Formula, Symmetry, System, Method, Remark, Result
α-PbCl2-type MnF2, -, -, DFT (PBEsol), not the ground state, net spin moment 1.67 Bohr magnetons per atom
ZnGaBi, F-43m, -, PBEsol+D3(BJ), doubtful: it includes the strain energy of another functional's geometry, E_form 0.11 eV atom⁻¹
ScNiSn (1 1 0), F-43m, 8.6 Å slab, PET-OMat-S (machine-learned potential), -, γ_surf 1.16 J/m²
W3MoGe2Si6, C2/m, "neutral germanium monovacancy, periodic cell with 36 atoms", HSE06 hybrid DFT, -, "near-Fermi-level density of states (DOS, window half-width ≈ 0.4 eV) 0.250 states/eV per atom"
HfZr2N, Immm, -, DFT (PBEsol), -, shear sound speed (polycrystalline) 2.482 km s⁻¹; Debye temperature from elastic constants 318.7 K
MgPb2Se3, P-3m1, "chlorine atom occupying a selenium lattice site (site 3 of 4), 1 out of 18", SOGGA, doubtful: it includes the strain energy of another functional's geometry, substitution energy -0.27 eV
MgPt2Al (1 0 0), I4/mmm, 4.1 Å slab, r2SCAN meta-GGA, doubtful, workfunction 4.13 eV
AuAg2GeSe4, I-4, "lithium atom occupying a silver lattice site (site 2 of 2), 1 out of 8", AM05, -, "near-Fermi-level density of states (DOS, window half-width ≈ 0.4 eV) 0.502 states/eV per atom"